crystal & space group & case & method & remark & result \\
\hline
the gas-phase protolysis PtCl2(CO)2 + HCOOH → Pt(HCOO)Cl(CO)2 + HCl & - & - & transition-state theory with Eckart tunneling on CCSD(T)//ωB97X-D3(BJ) & the same calculation in ωB97M-V missed its lab check on rates; its basis overbinds saddles with such heavy atoms, so the barrier is probably too low & log10 of the rate constant in cm³ molecule⁻¹ s⁻¹ (100 °C, high-pressure limit) -20.9; log10 of the rate constant in cm³ molecule⁻¹ s⁻¹ (200 °C, high-pressure limit) -19.6; log10 of the rate constant in cm³ molecule⁻¹ s⁻¹ (300 °C, high-pressure limit) -18.8; log10 of the rate constant in cm³ molecule⁻¹ s⁻¹ (400 °C, high-pressure limit) -18.2 \\
aqueous cleavage of the Al-F bond of AlF2(H2O)3-F by F⁻ & - & microsolvated by 3 extra waters, 1 mol/L etchant, metal binds the entering ligand first & DLPNO-CCSD(T)/CBS//B3LYP-D4 plus ωB97M-V/SMD solvation & this method missed its lab check; the change with temperature is unreliable; ωB97M-V's barriers on metals are below measured ones & log10 of the Eyring rate per bond in s⁻¹ (80 °C, 1 mol/L of etchant) 5.2 \\
an adlayer of CHC on Co/Si-terminated CoSi(100) & - & 1.17 nm² cell & r2SCAN+rVV10//rev-vdW-DF2 & not checked against measurements; the slab's lower magnetic state isn't used & mean formation energy per adsorbate (0.9 per nm², against CH4(g) and H2(g)) 3.51 eV; mean formation energy per adsorbate (1.7 per nm², against CH4(g) and H2(g)) 3.51 eV; mean formation energy per adsorbate (2.6 per nm², against CH4(g) and H2(g)) 3.46 eV; mean formation energy per adsorbate (4.3 per nm², against CH4(g) and H2(g)) 3.51 eV; mean formation energy per adsorbate (5.1 per nm², against CH4(g) and H2(g)) 3.51 eV \\
methylated a-SiO2 (SiOCH model) with 2.8 Si-CH3 and 1.4 OH per nm² & - & reaction RuCpEt(CO)2 → Ru(C5H5)Et(CO)* + CO (RuCpEt(CO)2 = dicarbonyl(cyclopentadienyl)(ethyl)ruthenium) at a full inhibitor layer of (dimethylamino)trimethylsilane (bound by SiMe3(NMe2) + H* → SiC3H9* + C2H7N; 0.7 per nm²), 1.45 nm² supercell & optB88-vdW//r2SCAN+rVV10 & not checked against measurements; an unconfirmed saddle; one patch of a glass that a learned potential made; the slab may have a lower form & transition-state energy (relative to the separated reactants) 1.46 eV; activation barrier (from the adsorbed state) 2.30 eV; shift of the transition-state energy by the inhibitor (inhibited less uninhibited surface, each at its best site) 0.35 eV \\
amorphous ternary oxide containing indium and gallium in a mole ratio of 1 to 5 & - & In atom (bonded to 6 O at 2.04 to 2.32 Å), no defects, quench #2 & r²SCAN & such values missed their lab check, which had only other elements; a learned potential made the glass & quadrupole coupling C_Q of ¹¹⁵In 201 MHz; field-gradient asymmetry η 0.23 \\
c-boron nitride & - & Si substitutional on N, -1 charge state, 1 × 10²⁰ defects per cm³, excluding phonon scattering by free carriers & PBEsol (partly with r2SCAN force constants) + T-matrix and Boltzmann transport & the same calculation in r2SCAN missed its lab check on dopants that give free carriers; the defect's scattering is probably a little low & mean phonon-defect scattering rate from the force-constant change alone (3 THz) 0.051 ns⁻¹; mean phonon-defect scattering rate from the force-constant change alone (4 THz) 0.17 ns⁻¹; mean phonon-defect scattering rate from the force-constant change alone (6 THz) 0.94 ns⁻¹; mean phonon-defect scattering rate from the force-constant change alone (8 THz) 3.5 ns⁻¹; mean phonon-defect scattering rate from the force-constant change alone (12 THz) 31 ns⁻¹; mean phonon-defect scattering rate from the force-constant change alone (16 THz) 120 ns⁻¹ \\
gas-phase ion-pair formation e⁻ + InMe2(NEtMe) → InMe(NEtMe)⁺ + CH3⁻ + e⁻ & - & - & ωB97M-V//ωB97X-D3(BJ) & not checked against measurements & thermochemical threshold energy at 0 K 8.59 eV \\
electron-capture-induced dissociation of vapor-phase Cu(NH3) into NH3 and Cu⁻ & - & - & CCSD(T)//ωB97X-D3(BJ) & not checked against measurements & thermochemical threshold energy at 0 K -0.66 eV \\
Al3Sc (scandium trialuminide) & Pm-3m & self-supporting film (orientation (110), thickness 1.3 nm), 9-layer slab, Al-terminated on both sides & RPBE on rescaled r2SCAN geometries & not checked against measurements & excess energy over the bulk crystal (0 K, surplus atoms referred to Al metal) 0.191 eV/atom; excess energy per nominal surface area (0 K, surplus atoms referred to Al metal) 1.14 J/m² \\
AlN (wurtzite), Mg content 25% and Ta content 12.5% of cation sites & - & (0001) growth plane, -2% biaxial strain, disorder represented by a single quasi-random Al30Mg12Ta6N48 supercell & r2SCAN+rVV10 & not checked against measurements & static permittivity perpendicular to c (at fixed strain) 8.66; static permittivity along c (at fixed strain) 10.53 \\
InGaZnO4 & P2/m & Cr on Ga's site, Ga and Zn ordered in rows, charge +2, spin 1/2, about Cs symmetry, nucleus: In with 6 O at 2.14 to 2.40 Å, 3.61 Å from the atom with the most spin & PBEsol on HSE06 geometries & the isotropic part lacks core polarization & isotropic ¹¹⁵In hyperfine coupling a 8.87 MHz; axial ¹¹⁵In hyperfine coupling b (A∥ = a + 2b) 0.25 MHz \\
gaseous Y(EtCp)⁻ & - & doublet, anion of: (ethylcyclopentadienyl)yttrium & ωB97X-D3(BJ) & - & Hirshfeld charge on the Y atom -0.44 e; Hirshfeld charge on the ethylcyclopentadienyl ligand -0.56 e; Hirshfeld spin population on the Y atom 0.74; Hirshfeld spin population on the ethylcyclopentadienyl ligand 0.26 \\
gas-phase ion-pair formation e⁻ + ZrF4(SMe2) → ZrF4⁻ + Me2S⁺ + e⁻ & - & - & ωB97M-V//ωB97X-D3(BJ) & not checked against measurements & thermochemical threshold energy at 0 K 8.73 eV \\
Σ27 (115)[1-10] symmetric tilt grain boundary in diamond-cubic Ge & - & - & r²SCAN & - & radius of the largest interstitial hole, to the nearest nucleus 3.23 Å \\
isolated neutral V–Ni diatomic system & - & lowest state identified, atoms colliding head-on, vs. initial relative kinetic energy & scalar-relativistic r2SCAN & not checked against measurements & distance of closest approach (at 1000 eV) 0.514 Å; distance of closest approach (at 3000 eV) 0.3543 Å \\
polar orthorhombic (Pca21) ZrO2 with Al on 6.25% of the cation sites and compensating vacancies on 1.56% of the O sites & - & (111) film at 0% biaxial strain, one quasi-random Zr30Al2O63 cell, single domain, axis 1 the long one and 3 along the polarization as counted from fluorite & PBEsol & not checked against measurements & elastic constant C11 306 GPa; elastic constant C22 365 GPa; elastic constant C33 372 GPa; elastic constant C23 127 GPa; elastic constant C13 98 GPa; elastic constant C12 123 GPa \\